Computed values

orthorhombic CuRbH2 in Immm, temperature: 600, bands: hse06, doping: 21 by Boltzmann transport with scattering in proportion to the density of states (r²SCAN's bands fitted to HSE06's, with spin-orbit coupling) → thermopower at 600 K for hole doping of 10²¹ cm⁻³ in the DOS scattering model 62 uV/K
cubic Tl2SnCl6 (thallium hexachlorostannate) in Fm-3m, temperature: 600, doping: 21 by scattering in proportion to the density of states in r²SCAN → thermopower at 600 K for hole doping of 10²¹ cm⁻³ in the DOS scattering model 186 uV/K